DFT results

Q: What does r²SCAN+rVV10 give for NiSe in bilayer form?
A: The kn is 106 GPa/nm, the tangential interface stiffness (Kt) is 22.6 GPa/nm and the van der Waals gap (nucleus to nucleus) is 2.83 Å.

Task: estimate the r²SCAN+rVV10 result for CaMgP2Se6 in bilayer form.
Answer: kn 40.3 GPa/nm, tangential interface stiffness (Kt) 12.3 GPa/nm and van der Waals gap (nucleus to nucleus) 3.30 Å

Q: What does r²SCAN+rVV10 give for TiTaS4 in bilayer form?
A: The kn is 72.4 GPa/nm, the tangential interface stiffness (Kt) is 23.4 GPa/nm and the van der Waals gap (nucleus to nucleus) is 2.92 Å.

Q: What does r²SCAN+rVV10 give for ZrNI in bilayer form (remark: this method failed a lab check: normal stiffness)?
A: The kn is 37.1 GPa/nm.

Q: What does r²SCAN+rVV10 give for ZnPSe3 in bilayer form?
A: The kn is 47.5 GPa/nm, the tangential interface stiffness (Kt) is 9.27 GPa/nm and the van der Waals gap (nucleus to nucleus) is 2.62 Å.

Task: estimate the r²SCAN+rVV10 result for bilayer hBN.
Answer: kn 101 GPa/nm, tangential interface stiffness (Kt) 15.9 GPa/nm and van der Waals gap (nucleus to nucleus) 3.30 Å

Q: What does r²SCAN+rVV10 give for SnO in bilayer form (remark: this method failed a lab check: normal stiffness)?
A: The kn is 84.5 GPa/nm.

Q: What does r²SCAN+rVV10 give for YOCl in bilayer form (remark: this method failed a lab check: normal stiffness)?
A: The kn is 42.3 GPa/nm.